Computed values

compound & symmetry & system & method & remark & ionization potential [eV] & measured \\
\hline
CuAlTe2 & I-42d & (110) surface, 10.8 Å film & DFT (r2SCAN) & - & 5.23 & - \\
InBPAs & P3m1 & (11-20) surface, 7.4 Å film & vdW-DF-C09 & - & 4.91 & - \\
PbHgSe2 & R3m & sheet, 2 layers & PBEsol+D3 & doubtful & 5.81 & - \\
2H-tin(IV) sulfide & - & atomically thin sheet, 4-layer stack & HSE06@PBE & - & 7.19 & SnS2 (P-3m1): ionisation energy 6.44 eV (single crystal, 300 K, slight surface contamination, possible band bending, XPS) \\
monoclinic GaAlO3 & C2/m & (100) slab, 17.5 Å thick & DFT (PBE) & - & 6.82 & - \\
diamond cubic silicon & - & (001) slab, hydrogen-terminated film, 21.8 Å thick & DFT (LDA) & - & 4.91 & - \\
magnesia (MgO) & - & film with its surfaces parallel to the (001) planes, thickness ≈ 8 Å & DFT (PBEsol) & - & 5.38 & - \\
CdZnTe2 & I-42d & (110) slab, 11.1 Å thick & MS2 & - & 5.32 & - \\
alpha-germanium & - & (001) slab, hydrogen-terminated film, 5.7 Å thick & DFT (PBEsol) & - & 5.10 & - \\
wurtzite cadmium selenide & - & (10-10) slab, 7.6 Å thick & DFT (PBE) & - & 5.72 & CdSe (wurtzite, P63mc): ionisation energy 6.5 eV \\
MgZnO2 & R3m & (11-20) slab, 4.8 Å thick & DFT (PBEsol) & - & 5.53 & - \\
α-cristobalite GeO2 & P41212 & (001) surface, 10.8 Å film & DFT (PBEsol) & - & 8.07 & - \\
HfSSe & P3m1 & atomically thin sheet, 1L nanosheet & DFT (PBE) & doubtful & 5.99 & - \\
MgSn2O3 & P21/m & (010) slab, 8.0 Å thick & DFT (PBE) & - & 4.68 & - \\
ZrHfO4 & I-4m2 & (100) slab, 6.0 Å thick & DFT (PBE) & - & 6.45 & - \\
gallium(III) nitride (GaN) & - & film with its surfaces parallel to the (10-10) planes, thickness ≈ 11 Å & HSE06@PBE & - & 6.51 & - \\